Within rev-vdW-DF2, a neutral H interstitial in SnPtS4 [P-3m1] (36-atom cell) (remark: doubtful) is found to have a total magnetic moment per cell of 0.004 μB and a highest spin magnetic moment among all atomic sites of 0.000 μB.
cubic VCo3 [Pm-3m] was studied in LDA, where its N(E) within ~0.4 eV of EF equals 1.052 states/eV per atom.
Within HISS, a neutral vacant palladium site (site 3 of 4) in tetragonal MgHf2Pd9 [P4/mmm] (24-atom cell) is found to have a N(E) within ~0.4 eV of EF of 0.205 states/eV per atom.
Within r2SCAN, the (001) surface of WPd4 [I4/m] (7.6 Å film) is found to have a work function of 4.86 eV.
A rhodium-on-tin substitution (6-fold site) in hexagonal Pt2Sn3 [P6_3/mmc] (16.7% Rh) was studied in r2SCAN, where its N(E) within ~0.4 eV of EF equals 0.460 states/eV per atom.
Within PBEsol, cubic Cs2NaTiBr6 [Fm-3m] is found to have a K0 of 19 GPa.
The (010) surface of Mo2Si3C5 [Imm2] (15.3 Å film) was studied in r2SCAN+SOC (remark: doubtful: it includes the strain energy of another functional's geometry), where its E_surf equals 1.58 J/m².
An atomically thin sheet of tetragonal Ti3Se2 [I4/mmm] (1 layer) was studied in mBEEF, where its work function equals 4.42 eV.
tetragonal Hf5Ru4Co [P4/mmm] was studied in r2SCAN+rVV10, where its formation enthalpy equals -0.74 eV/atom.
Within MACE-MPA-0 (machine-learned potential), MgCd3Se3Te [P3m1] is found to have a formation enthalpy of -0.73 eV/atom.
A neutral vacant tungsten site in rhombohedral WMo5N6 [R32] (48-atom cell) was studied in HISS, where its N(E) within ~0.4 eV of EF equals 0.391 states/eV per atom.
monoclinic Bi4Te3SeS2 [Cm] was studied in LDA (remark: doubtful: it includes the strain energy of another functional's geometry), where its mixing energy relative to Bi2Te2S and Bi2Se2S in the C2/m structure equals 3.736 meV per atom.